Calculations on C7H11NO4 [P21] (at 2 GPa) with DD-r2SCANH yield a calculated min. direct gap of 8.296 eV. With LAK, we obtain for PdNi [Cmcm] (no spin) a N(E) within ~0.4 eV of EF of 2.095 states/eV per atom. With HSE06 hybrid DFT, we obtain for ZrCdN2 [I4_1/amd, no. 141] (+0.5% uniaxial strain along [001]) a strain averaged over the two transverse directions of -0.133 %. With r2SCAN meta-GGA, we obtain for ordered CdS0.25Se0.25Te0.5 [Cmmm, no. 65] a volume of 25 Å^3/atom. Calculations on HfInAlMgO6 [R3, no. 146] with r2SCAN+rVV10 yield a volume of 11 Å^3/atom. With DFT-LDA, we obtain for IrS2 [R-3m] an average vF of 2.974 10⁵ m/s. Calculations on Li4BaAs2 [R-3m, no. 166] with PET-OMat-S (machine-learned potential) yield a formation enthalpy of -0.8 eV per atom. Calculations on antimony oxybromide [P4/nmm, no. 129] (+3% biaxial strain in the (001) plane) with rev-vdW-DF2 yield a volume of 20 Å^3/atom. Calculations on TiFeBiSrO6 [R3, no. 146] with r2SCAN meta-GGA (remark: not the ground state) yield a calculated electronic band gap of 1.6 eV. With DFT (PBEsol), we obtain for Tl5Ir2 [C2/c, no. 15] a calculated electronic band gap of 0.0 eV. With DFT (PBEsol), we obtain for LaYMnRh2 [Imm2] a total magnetic moment per atom of 0.7 μB per atom. Calculations on silver tetracyanoborate [P-43m, no. 215] (-0.8% uniaxial strain along [001]) with MACE-MPA-0 (machine-learned potential) yield a total energy per atom referenced to zero strain of 0.037 meV per atom and a σ_uniaxial (tensile > 0) of -0.079 GPa.